First-principles data

We ran r2SCAN on LaY2Pd4Ga2 (C2/m) and found that its electric field gradient V_zz at La is -11.0 ×10²¹ V/m², its asymmetry parameter of the electric field gradient at La is 0.40, its abs(C_Q) for La is 54.7 MHz, its highest La NQR frequency is 11.5 MHz, its electric field gradient V_zz at Y is 4.30 ×10²¹ V/m² and its asymmetry parameter of the electric field gradient at Y is 0.81.
When Y4SnSe2 (Cmcm) is calculated with r²SCAN+rVV10, the electric field gradient V_zz at Sn is -12.6 ×10²¹ V/m², the asymmetry parameter of the electric field gradient at Sn is 0.77, the electric field gradient V_zz at Se is -3.34 ×10²¹ V/m² and the asymmetry parameter of the electric field gradient at Se is 0.85.